Computed values

When the (011) surface of NaSr2Ga7 (space group C222) is calculated with r2SCAN, the surface energy per unit area is 0.61 J m⁻². We ran r2SCANh on Sr15PbIn16O40 (space group P1) and found that its calculated bandgap is 2.33 eV.